Simulation summary

According to r2SCAN meta-GGA, BaSeCl [C2/m] (using the BaSCl cell parameters) has a m$_h$* (harmonic average over directions) of 1.822 m_e.
According to DFT (PBEsol), the calcium lead bismuth oxide Ca$_4$PbBi$_2$O$_2$ [Pmm2] (remark: doubtful) has a m$_h$* (harmonic average over directions) of 0.490 m_e.
At the DFT (PBEsol) level, PbSbSe2I [C2/m, no. 12] shows a m$_h$* (harmonic average over directions) of 0.519 m_e.
At the DFT (PBEsol) level, Au$_2$ZnSiSe$_4$ [Pmn2$_1$] (-3% [001] uniaxial strain) (remark: doubtful) shows a m$_h$* (harmonic average over directions) of 0.581 m_e.
At the r2SCAN meta-GGA level, YbH$_4$As$_2$ [I4$_1$/amd] (remark: 4f levels left out) shows a m$_h$* (harmonic average over directions) of 0.595 m_e.
According to r2SCAN meta-GGA, monoclinic FeNbO$_4$ [P2/c] (+2% biaxial strain in (001), no Poisson relaxation) (remark: doubtful) has a m$_h$* (harmonic average over directions) of 1.940 m_e.
At the DFT (PBEsol) level, Zn$_4$SeTe$_2$S [Cm] shows a m$_h$* (harmonic average over directions) of 0.250 m_e.
According to r2SCAN+D3(BJ), HfZrPtS$_3$Se$_3$ [Cm] has a m$_h$* (harmonic average over directions) of 0.528 m_e and a median energy of optical excitations of 3.381 eV.
According to HSE06 hybrid DFT, Sr$_2$CN$_2$F$_2$ [P$\bar{3}$m1] (remark: doubtful) has a m$_h$* (harmonic average over directions) of 5.956 m_e.
At the DFT (PBEsol) level, Ca$_4$BiTe$_2$Br [Cccm] (remark: doubtful: the gap is so narrow that the bands may be inverted) shows a m$_h$* (harmonic average over directions) of 0.225 m_e.
At the r2SCAN meta-GGA level, InGa$_4$As$_4$Sb [Cm] shows a m$_h$* (harmonic average over directions) of 0.070 m_e.
At the HSE06+D3 level, C$_{22}$H$_{24}$S$_2$ [P$\bar{1}$] (at p = 3 GPa) (remark: doubtful) shows a m$_h$* (harmonic average over directions) of 1.844 m_e.
According to MS2, the magnesium zirconium oxide MgZrO$_3$ [P4mm] (using the MgTiO$_3$ cell parameters) (remark: doubtful) has a m$_h$* (harmonic average over directions) of 1.332 m_e.
According to GLLB-SC, the barium strontium tin sulfide BaSrSnS$_4$ [I4mm] has a m$_h$* (harmonic average over directions) of 1.111 m_e.
According to r2SCAN+D3(BJ), the strontium indium oxide SrIn$_2$O$_4$ [C2/m] has a m$_h$* (harmonic average over directions) of 1.648 m_e.
According to DFT (PBEsol), KHgN3O6 [R3, no. 146] has a m$_h$* (harmonic average over directions) of 1.408 m_e.
At the DFT-LDA level, MgBeSi$_2$As$_4$ [I$\bar{4}$] shows a m$_h$* (harmonic average over directions) of 0.251 m_e.
At the r2SCAN+D4 level, CB4Cl6O [R3m] (at 1.5 GPa) (remark: doubtful) shows a m$_h$* (harmonic average over directions) of 5.675 m_e.
At the DFT (PBEsol) level, the thallium manganese tin fluoride Tl$_4$MnSnF$_{12}$ [R$\bar{3}$m] (at p = 6 GPa) shows a m$_h$* (harmonic average over directions) of 1.620 m_e and a maximum spin magnetic moment on a single atom of 2.624 μB.
At the r2SCAN+rVV10 level, LiYTi2O6 [R3] (on the lattice of LiScTi2O6) (remark: doubtful) shows a m$_h$* (harmonic average over directions) of 3.113 m_e.
According to BEEF-vdW, H$_8$N$_2$ClF [F$\bar{4}$3m] (at p = 7.5 GPa) has a m$_h$* (harmonic average over directions) of 1.735 m_e.
At the r2SCAN meta-GGA level, Al$_5$InP$_2$As$_4$ [P3m1] (uniaxial [1$\bar{1}$00] strain of +2%, laterally clamped) shows a m$_h$* (harmonic average over directions) of 0.311 m_e, a strain energy E$_s$ of 3.975 meV/atom and a uniaxial tensile stress (negative in compression) of 2.760 GPa.
According to r2SCAN meta-GGA, the barium calcium bismuth oxide BaCa$_4$Bi$_2$O$_2$ [Pmm2] has a m$_h$* (harmonic average over directions) of 0.222 m_e, an arithmetic mean of the Voigt and Reuss shear moduli of 25.10 GPa, an aggregate Young's modulus Y (VRH) of 64.48 GPa, a VRH Poisson's ratio of 0.284 and a polycrystalline longitudinal elastic wave velocity v$_l$ of 4.000 km s⁻¹.
At the DFT-LDA level, SrZnGe$_2$O$_6$ [R$\bar{3}$] shows a m$_h$* (harmonic average over directions) of 2.153 m_e.
According to r2SCAN+D3(BJ), ZrS2O6 [P-3m1] has a m$_h$* (harmonic average over directions) of 1.724 m_e.
According to r2SCAN meta-GGA, moganite (SiO$_2$) (uniaxial [100] strain of +3%, laterally clamped) (remark: doubtful) has a m$_h$* (harmonic average over directions) of 3.550 m_e.
At the r2SCAN meta-GGA level, β-Li$_3$TaO$_4$ (uniaxial [001] strain of +2%, laterally clamped) (remark: doubtful) shows a m$_h$* (harmonic average over directions) of 2.046 m_e.
At the r2SCAN meta-GGA level, Ba2LaNbO6 [C2/m] (remark: doubtful) shows a m$_h$* (harmonic average over directions) of 1.638 m_e.
According to r2SCAN+D3(BJ), C12H10N2Te2 [P1] (remark: doubtful: the cell isn't fully relaxed) has a m$_h$* (harmonic average over directions) of 5.789 m_e.
At the r2SCAN meta-GGA level, Pb$_3$Cd$_2$S$_3$Te$_2$ [R3m] (-1.5% [1$\bar{1}$00] uniaxial strain) shows a m$_h$* (harmonic average over directions) of 0.438 m_e, a strain energy E$_s$ of 0.990 meV/atom and a uniaxial tensile stress (negative in compression) of -0.767 GPa.
At the DFT-LDA level, the strontium aluminum niobium oxide Sr$_2$AlNbO$_6$ [P4/mmm] shows a m$_h$* (harmonic average over directions) of 1.228 m_e.
According to DFT (PBEsol), gamma-PbGe$_4$O$_9$ (+2.4% [100] uniaxial strain) (remark: doubtful) has a m$_h$* (harmonic average over directions) of 2.934 m_e.